DFT results

O vacancy plus H close to the interface between monoclinic-phase HfO2(001) and amorphous SiO2, z = 1.5 Å into m-HfO2, with z = 0 at interface 1
functional: r2SCAN meta-GGA
remark: one site in one model; the defect moves or rebonds away from this site; includes a wider rearrangement of the stack; not checked against measurements
binding energy (positive if bound) relative to a free H atom (charge -1 before and after): 3.21 eV

Ga dangling bond (backed by three N) after H addition, near the interface of Si3N4 on the polar faces of GaN, interface 1 (Si3N4 on Ga-polar GaN(0001)), 0.6 Å into the GaN
functional: r2SCAN meta-GGA
remark: one site in one model; a lower structure may be missing; a form with H as a separate proton is probably lower; not checked against measurements
binding energy (positive if bound) relative to a free H atom (charge 0 before and after): 3.36 eV
binding energy (positive if bound) relative to a free H atom (Fermi level at the VBM of GaN): 1.49 eV